Calculated properties

Q: What does r2SCAN ΔSCF give for an O atom (neighbours Ga at 1.85 Å (which has 4 O), Ga at 1.96 Å (5 O), In at 2.16 Å (5 O)) in amorphous-phase InGaZnO4 (no defects, quench #1) (remark: not checked against measurements; a learned potential made the glass)?
A: The O 1s XPS binding energy shift vs. the mean over O atoms in the defect-free film is 0.50 eV.